Computed values

1. Li7Fe5O12 [C2]: r²SCAN+U average volume of lithium atoms by Bader partitioning 2.8 Å3, average volume of iron atoms by Bader partitioning 7.2 Å3, average volume of oxygen atoms by Bader partitioning 12.7 Å3
2. C12H12AgCuN3O7 [P-1]: r²SCAN+rVV10 distance between the nearest silver and nitrogen atoms 2.08 angstrom
3. Ti5Rh [Cmmm]: r²SCAN mean Bader effective charge Q_B of Ti 0.43 e, mean Bader effective charge Q_B of Rh -2.17 e
4. ScTiBe2Si2 [P-3m1]: r²SCAN average volume of scandium atoms by Bader partitioning 11.1 Å3, average volume of titanium atoms by Bader partitioning 10.5 Å3, average volume of beryllium atoms by Bader partitioning 3.5 Å3, average volume of silicon atoms by Bader partitioning 26.9 Å3